{"compound": "trigonal Zn₂EuPAs", "space_group": "P3m1", "system": "+1.2% shear, axes [11-20] and [1-100]", "method": "SevenNet-0 (machine-learned potential)", "ΔE vs. the undeformed cell [meV atom⁻¹]": 0.254, "shear stress component [GPa]": 0.322}
{"compound": "gamma-Zn3P2O8", "space_group": "P21/c", "system": "+2% uniaxial strain along [010]", "method": "PET-OMAD-S (machine-learned potential)", "ΔE vs. the undeformed cell [meV atom⁻¹]": 0.729, "tension-positive uniaxial stress [GPa]": 0.950}
{"compound": "orthorhombic germania", "space_group": "Pccn", "system": "(001) in-plane biaxial strain of +4.5%", "method": "PET-OMAD-S+D3(BJ) (machine-learned potential)", "ΔE vs. the undeformed cell [meV atom⁻¹]": 25.76, "average in-plane stress (tensile positive) [GPa]": 6.130}
{"compound": "BiSbSeTe2", "space_group": "C2/m", "system": "+1.6% biaxial strain in the (100) plane, other dimensions held", "method": "rev-vdW-DF2", "ΔE vs. the undeformed cell [meV atom⁻¹]": 4.140, "average in-plane stress (tensile positive) [GPa]": 1.416}
{"compound": "pseudobrookite ferric titanate", "system": "+3% biaxial (100) strain at constant perpendicular cell length", "method": "rigid-ion Morse (force field)", "ΔE vs. the undeformed cell [meV atom⁻¹]": 21.56, "average in-plane stress (tensile positive) [GPa]": 9.639}
{"compound": "orthorhombic Fe₇MnB₄", "space_group": "Cmm2", "system": "(001) in-plane biaxial strain of +1.2%", "method": "MACE-MPA-0 (machine-learned potential)", "ΔE vs. the undeformed cell [meV atom⁻¹]": 3.680, "average in-plane stress (tensile positive) [GPa]": 5.371}
{"compound": "trigonal ScAl₂N₃", "space_group": "P3m1", "system": "+3% strain applied along the [1-100] axis", "method": "PET-MAD-S 1.6 (machine-learned potential)", "ΔE vs. the undeformed cell [meV atom⁻¹]": 7.345, "tension-positive uniaxial stress [GPa]": 6.753}
{"compound": "Pt2GeSi", "space_group": "Pmc21", "system": "-1.2% uniaxial strain along [001]", "method": "PET-MAD-S 1.6 (machine-learned potential)", "ΔE vs. the undeformed cell [meV atom⁻¹]": 0.921, "tension-positive uniaxial stress [GPa]": -1.497}
{"compound": "rock-salt cesium fluoride", "space_group": "Fm-3m", "system": "(001) in-plane biaxial strain of +1%", "method": "PBE", "ΔE vs. the undeformed cell [meV atom⁻¹]": 0.428, "average in-plane stress (tensile positive) [GPa]": 0.404}
{"compound": "cubic HgGa", "space_group": "P2₁3", "system": "+2% strain applied along the [001] axis", "method": "PBE", "remark": "doubtful", "ΔE vs. the undeformed cell [meV atom⁻¹]": -1.141}
{"compound": "C15 Co₂Nb", "space_group": "Fd-3m", "system": "+3% biaxial (001) strain at constant perpendicular cell length", "method": "PET-OMat-S (machine-learned potential)", "ΔE vs. the undeformed cell [meV atom⁻¹]": 30.05, "average in-plane stress (tensile positive) [GPa]": 12.27}
{"compound": "hexagonal InMo₃Se₃", "space_group": "P6₃/m", "system": "+3% strain applied along the [11-20] axis", "method": "PBE", "ΔE vs. the undeformed cell [meV atom⁻¹]": 1.083, "tension-positive uniaxial stress [GPa]": 0.528}
{"compound": "tetragonal AgTi₂", "space_group": "I4/mmm", "system": "(001) in-plane biaxial strain of +1%", "method": "EAM (force field)", "ΔE vs. the undeformed cell [meV atom⁻¹]": 1.003, "average in-plane stress (tensile positive) [GPa]": 0.730}
{"compound": "Ba2ZrTiO6", "space_group": "P4/mmm", "system": "+1% biaxial strain in the (001) plane", "method": "MACE-MPA-0+D3(BJ) (machine-learned potential)", "ΔE vs. the undeformed cell [meV atom⁻¹]": 2.796, "average in-plane stress (tensile positive) [GPa]": 3.125}
{"compound": "monoclinic ordered CoGe₀.₂₅Si₀.₇₅", "space_group": "P2₁", "system": "+2.4% strain applied along the [010] axis", "method": "GFN1-xTB (tight binding)", "ΔE vs. the undeformed cell [meV atom⁻¹]": 2.146, "tension-positive uniaxial stress [GPa]": 2.516}
{"compound": "HfZrN2", "space_group": "P-6m2", "system": "+2.25% biaxial strain in the (10-10) plane", "method": "PET-OMat-S (machine-learned potential)", "ΔE vs. the undeformed cell [meV atom⁻¹]": 18.00, "average in-plane stress (tensile positive) [GPa]": 10.46}
{"compound": "Zr3S4", "space_group": "Cmmm", "system": "+1.5% biaxial strain in the (100) plane", "method": "PBE", "remark": "doubtful", "ΔE vs. the undeformed cell [meV atom⁻¹]": 4.012}
{"compound": "beta-lithium metatitanate", "system": "(100) in-plane biaxial strain of +2%", "method": "PBE", "ΔE vs. the undeformed cell [meV atom⁻¹]": 3.573, "average in-plane stress (tensile positive) [GPa]": 3.287}
{"compound": "monoclinic RuPdSi₂", "space_group": "P2₁/m", "system": "(001) in-plane biaxial strain of +1%", "method": "MACE-MPA-0 (machine-learned potential)", "ΔE vs. the undeformed cell [meV atom⁻¹]": 2.346, "average in-plane stress (tensile positive) [GPa]": 2.594}
{"compound": "In3GaTe2Se2", "space_group": "P3m1", "system": "+1% uniaxial strain along [1-100], other dimensions held", "method": "LDA", "ΔE vs. the undeformed cell [meV atom⁻¹]": 0.575, "tension-positive uniaxial stress [GPa]": 0.588}
{"compound": "TiB", "space_group": "Pnma", "system": "+0.8% biaxial strain in the (001) plane", "method": "PET-OMAD-S (machine-learned potential)", "ΔE vs. the undeformed cell [meV atom⁻¹]": 1.910, "average in-plane stress (tensile positive) [GPa]": 3.646}
{"compound": "hexagonal W₄TaC₅", "space_group": "P-6m2", "system": "(0001) in-plane biaxial strain of +4.5%", "method": "SevenNet-l3i5 (machine-learned potential)", "ΔE vs. the undeformed cell [meV atom⁻¹]": 86.68, "average in-plane stress (tensile positive) [GPa]": 25.89}
{"compound": "CdHgSSe", "space_group": "Pmm2", "system": "+2.4% biaxial strain in the (001) plane", "method": "PET-OMat-S (machine-learned potential)", "ΔE vs. the undeformed cell [meV atom⁻¹]": 3.900, "average in-plane stress (tensile positive) [GPa]": 0.925}
{"compound": "Co2AlSi2", "space_group": "P-3m1", "system": "+2.25% shear strain between [11-20] and [0001]", "method": "MACE-MPA-0 (machine-learned potential)", "ΔE vs. the undeformed cell [meV atom⁻¹]": 1.412, "shear stress component [GPa]": 1.619}
{"compound": "Si2GeN4", "space_group": "P21/m", "system": "-2% uniaxial strain along [100]", "method": "PBE", "remark": "doubtful: it includes the strain energy of another functional's geometry", "ΔE vs. the undeformed cell [meV atom⁻¹]": 8.392}
{"compound": "trigonal Nb₆CN₂", "space_group": "P-3m1", "system": "(0001) in-plane biaxial strain of -3%", "method": "PBEsol", "ΔE vs. the undeformed cell [meV atom⁻¹]": 34.99, "average in-plane stress (tensile positive) [GPa]": -13.58}
{"compound": "Ga7AlN8", "space_group": "P3m1", "system": "-2% biaxial strain in the (0001) plane", "method": "PBEsol", "ΔE vs. the undeformed cell [meV atom⁻¹]": 12.91, "average in-plane stress (tensile positive) [GPa]": -9.318}
{"compound": "HfWO5", "space_group": "Pmn21", "system": "-1% biaxial strain in the (010) plane", "method": "PBEsol", "ΔE vs. the undeformed cell [meV atom⁻¹]": 4.060, "average in-plane stress (tensile positive) [GPa]": -4.372}
{"compound": "hexagonal silica", "space_group": "P6₂22", "system": "-0.75% strain applied along the [1-100] axis", "method": "non-SCC DFTB (tight binding)", "ΔE vs. the undeformed cell [meV atom⁻¹]": 0.279, "tension-positive uniaxial stress [GPa]": -0.915}
{"compound": "rhombohedral BiFeO3", "space_group": "R3c", "system": "-3% uniaxial strain along [1-100], other dimensions held", "method": "CHGNet 0.3.0 (machine-learned potential)", "ΔE vs. the undeformed cell [meV atom⁻¹]": 5.960, "tension-positive uniaxial stress [GPa]": -5.066}
{"compound": "rhombohedral ordered In₀.₈Al₀.₂P₀.₄Sb₀.₆", "space_group": "R3m", "system": "+2.25% biaxial (0001) strain at constant perpendicular cell length", "method": "MACE-MPA-0 (machine-learned potential)", "ΔE vs. the undeformed cell [meV atom⁻¹]": 10.21, "average in-plane stress (tensile positive) [GPa]": 2.276}
{"compound": "WMo3Se8", "space_group": "Pmm2", "system": "+2.4% shear strain between [100] and [010]", "method": "PET-MAD-S 1.6+D3(BJ) (machine-learned potential)", "ΔE vs. the undeformed cell [meV atom⁻¹]": 0.405, "shear stress component [GPa]": 0.311}